DFT results

RPBE//r2SCAN+rVV10 gives the etch step HF(g) → F (on 1 Hf) + H (on 1 O) (HF splitting its H-F bond, starting over Hf and O) on amorphous HfO2 with 6.7 OH per nm² (1.19 nm² cell) (remark: not checked against measurements; one patch of a glass that a learned potential made) a binding energy of the reactant on the surface before reaction (negative if bound) of -0.55 eV and a reaction energy from the separated reactants to the product of -0.32 eV.

optB88-vdW//r2SCAN+rVV10 predicts that the reaction BuCCH → C6H9* + H* (by C-H scission; BuCCH = 1-hexyne) on clean (110) facet of Mo (1.12 nm² supercell) (remark: not checked against measurements) has an energy of the adsorbed products relative to the separated reactants of -4.14 eV.

r2SCAN+rVV10 gives the etch step (*Ge)2(*SiCl)SiCl + HCl(g) → (*Ge)(*SiCl)SiCl2 + *GeH (HCl breaking the Si-Ge back bond; Ge in place of two of the site's Si neighbours) on Si(100)-(2×1):Cl with one Cl per dimer atom (1.18 nm² surface cell) a Si-Cl distance at the transition state (a bond that the reaction forms) of 2.94 Å, a Ge-H distance at the transition state (a bond that the reaction forms) of 1.76 Å, a scissile Cl–H bond length in the transition structure of 1.83 Å, a scissile Si–Ge bond length in the transition structure of 2.78 Å and a TS imag. freq. (lower limit) of 473 cm⁻¹.

RPBE//r2SCAN+rVV10 predicts that the reaction O-H* + HfCl4 → O-HfCl3* + HCl (first ligand exchange) on amorphous Ta2O5 with 4.7 OH per nm² (1.27 nm² cell) (remark: not checked against measurements; one patch of a glass that a learned potential made) has a reactant E_ad (negative for exothermic adsorption) of -0.29 eV, a ΔE from infinitely separated reactants to infinitely separated products for the best of the sites tested of -0.34 eV and a ΔE (separated reactants → adsorbed products, before desorption) of -0.44 eV.

a collision-limit estimate on ωB97M(2)//PBE0-D3(BJ) predicts that the gas-phase reaction Fe(C6H6)(C4H6) → Fe(C4H6) + C6H6 (C4H6: butadiene) (remark: not checked against measurements; far from the other functionals) has an upper limit of log10 k∞ (k∞ in s⁻¹) at 200 °C of -30.6, an upper limit of log10 k∞ (k∞ in s⁻¹) at 300 °C of -21.7 and an upper limit of log10 k∞ (k∞ in s⁻¹) at 400 °C of -15.5.

RPBE + defect scattering theory gives V_Ru in Ru (elemental ruthenium) (P6_3/mmc) an average residual resistivity per at.% over crystal directions, dilute limit of 6.94 μΩ cm per at.%.

r2SCAN + a Boltzmann size-effect model predicts that half-Heusler MgNiSb (F-43m) ((110) top surface, current along [1-10], single crystal with fully diffuse surfaces) (remark: not checked against measurements; its bulk resistivity comes from a calculation that missed its lab check) has an electrical resistivity as a 5 nm thin film at 295 K of 15.9 μΩ cm, an electrical resistivity as a 10 nm thin film at 295 K of 12.6 μΩ cm and an electrical resistivity as a 20 nm thin film at 295 K of 10.6 μΩ cm.

HSE gives Ru_C in 3C-carborundum a most positive stable charge of 2 e and a lower end of the stable charge-state range of 0.00 e.

r²SCAN predicts that RuAl (ruthenium monoaluminide) (Pm-3m) ([111] tensile test at a constant confining pressure of 8 GPa, other stresses relaxed, stress and strain measured from the hydrostatically compressed state) (remark: run without spin, though a magnetic state lies lower at the highest stress) has a volume change at 1% tensile strain of 0.5 %, a volume change at 2.5% tensile strain of 1.2 %, a volume change at 5% tensile strain of 2.4 %, a volume change at 7.5% tensile strain of 3.5 %, a volume change at 10% tensile strain of 4.6 % and a volume change at 12.5% tensile strain of 5.6 %.

r2SCAN+rVV10 gives antipolar orthorhombic ZrO2 (Pbca) with 6.25 cat.% La, 3.12 cat.% Ti and charge-compensating oxygen vacancies (1.56% of O sites) (no applied stress, one SQS realization with cell contents Zr29La2TiO63) (remark: not checked against measurements) a shortest cell edge in the pseudocubic setting of 5.054 Å, a second-longest pseudocubic lattice parameter of 5.120 Å and a longest pseudocubic axis of 5.276 Å.

TASK predicts that Ru2Si (Pnma) (remark: not checked against measurements) has a spin-summed Fermi surface area of 24.9 Å⁻², an average Fermi velocity of 3.52 ×10⁵ m/s and a density of states at the Fermi level of 0.696 states/(eV atom).

r2SCAN+rVV10 predicts that polar o-ZrO2 with 12.5% of the cations replaced by Sb and 3.12% of the O sites left vacant as compensation (no applied stress, one SQS realization with cell contents Zr28Sb4O62) has a Sb effective coordination number of 4.6, an average length of bonds to Sb of 2.140 Å, a Zr effective coordination number of 6.4, an average length of bonds to Zr of 2.136 Å, an O effective coordination number of 3.2 and an average length of bonds to O of 2.136 Å.